r2SCANh gives ordered Sn0.75Ge0.25O (space group P1) a calculated energy gap of 2.4 eV.
HSE06 gives the (001) surface of AgPbAsS3 (space group P21/c) (3.6 Å film) a calculated energy gap of 2.4 eV.
HSE06 predicts that the Nb2CoSi2(010) surface (space group C2/m) (3.7 Å thick) has a calculated energy gap of 0.0 eV.
MS-PBEl gives Ba4Pd2Au (space group R-3m) a calculated energy gap of 0.0 eV.
evGW@r2SCAN predicts that KYSiS4 (space group P2_1) has a calculated energy gap of 5.1 eV.
TASK gives BaLaTi2N5 (space group P4/mmm) a calculated energy gap of 0.0 eV.
MS1 gives a (010) film of CrIrNi (about 8 Å thick (on the ordered crystal's own axes), with W for the outermost Cr) a calculated energy gap of 0.0 eV.
HSE06 gives Ni2CuAl4 (space group Amm2) a calculated energy gap of 0.0 eV.
HSE06 gives a thin (0001)-oriented layer of TiZn3 (≈8 Å thick, Zn → Ag substitution at the outermost Zn sites) a calculated energy gap of 0.0 eV.
HISS+SOC predicts that a thin (100)-oriented layer of CsHSe (thickness: approx. 10 Å, indexing: ordered cell, substitution: Rb for outermost Cs) has a calculated energy gap of 3.8 eV.
TM predicts that RhO2 (space group Pa-3) has a calculated energy gap of 0.0 eV.
HSE12s predicts that MoRh3Al2 (space group P4/mmm) has a calculated energy gap of 0.0 eV.
r²SCAN gives Rb2SnI6 (space group P2_1/c) a calculated energy gap of 1.0 eV.
HISS gives the CoNiCu(110) surface (space group P4mm) (3.5 Å thick) a calculated energy gap of 0.0 eV.
HSE06 predicts that the (11-20) surface of Ba4Zn2In (space group R-3m) (8.6 Å film) has a calculated energy gap of 0.0 eV.
optB88-vdW gives the YAg2GaAl(100) surface (space group P4/nmm) (4.1 Å thick) a calculated energy gap of 0.0 eV.